First-principles data

Formula & Case & Method & Remark & Intrinsic-atomic-orbital (IAO) charge of Si (ground state) [e] \\
\hline
model 2 of the SiO$_{2}$/Si(001) interface & Si atom (bonded to 1 O at 1.61 Å, 1 H at 1.67 Å and 2 Si at 2.38 to 2.39 Å; bonded to the added H; 1.2 Å into the Si from the interface) at an O vacancy with added H (charge +1; 1.3 Å into the Si from the interface) in a stack & HSE06 & one small model of the interface & 0.81 \\